{"formula": "reduced-density amorphous InGaZnO4 (ρ = 5.24 g cm⁻³)", "case": "O atom (bonded to 2 In and 1 Zn; 2.34 Å from the defect) at an O vacancy holding one H (charge -1; as H on metal; the missing O was bonded to 2 In and 1 Zn; nearest metals In at 1.6 Å, In at 1.8 Å, Zn at 2.2 Å, Zn at 2.6 Å and In at 3.4 Å)", "xc": "LAK on r2SCAN geometries", "remark": "such values missed their lab check; a learned potential made the glass; metals trap two of the electrons, and in HSE06 such forms are almost never as stable as charge +1", "quadrupole coupling C_Q of ¹⁷O [MHz]": 5.62}
{"formula": "non-crystalline Ga-Zn oxide of metal composition Ga:Zn = 1:1", "case": "O atom (bonded to 1 Ga and 3 Zn at 1.93 to 2.06 Å), defect-free, quenched sample 2", "xc": "r2SCAN with semicore states", "remark": "such values missed their lab check; a learned potential made the glass", "quadrupole coupling C_Q of ¹⁷O [MHz]": 2.23}
{"formula": "amorphous In-Ga-Zn oxide (In:Ga:Zn = 2:1:1)", "case": "O atom (bonded to 2 In and 1 Zn; 2.87 Å from the defect) at interstitial H (charge +1; as a hydroxyl; nearest metals Zn at 2.5 Å, Ga at 2.5 Å, In at 2.6 Å, Ga at 2.7 Å and In at 2.8 Å)", "xc": "LAK on r2SCAN geometries", "remark": "such values missed their lab check; a learned potential made the glass", "quadrupole coupling C_Q of ¹⁷O [MHz]": 4.84}
{"formula": "amorphous 1:3:2 indium-gallium-zinc oxide", "case": "O atom (bonded to 1 In, 2 Ga and 1 Zn at 1.86 to 2.26 Å), defect-free, quenched sample 3", "xc": "r²SCAN", "remark": "such values missed their lab check; a learned potential made the glass", "quadrupole coupling C_Q of ¹⁷O [MHz]": -2.63, "field-gradient asymmetry η": 0.40}
{"formula": "amorphous 1:3:6 indium-gallium-zinc oxide", "case": "O atom (bonded to 1 In, 1 Ga and 1 Zn at 1.83 to 2.12 Å), defect-free, quenched sample 2", "xc": "HSE06 on r2SCAN geometries", "remark": "such values missed their lab check; a learned potential made the glass", "quadrupole coupling C_Q of ¹⁷O [MHz]": 4.25}
{"formula": "amorphous Ga-Zn oxide (Ga:Zn = 5:1)", "case": "O atom (bonded to 1 Ga and 2 Zn; to 1 Ga and 3 Zn without the defect; 1.61 Å from the defect) at interstitial H (charge +1; as a hydroxyl; nearest metals Zn at 2.4 Å, Ga at 2.6 Å, Ga at 2.6 Å, Zn at 2.8 Å and Zn at 2.8 Å)", "xc": "HSE06 on r2SCAN geometries", "remark": "such values missed their lab check; a learned potential made the glass", "quadrupole coupling C_Q of ¹⁷O [MHz]": -3.16}